Calculations on Zn2Pd6B in Fm-3m (on the lattice of Mg2Pd6B) with HSE yield a density of states within about 0.2 eV of the Fermi energy of 0.192 states/eV per atom.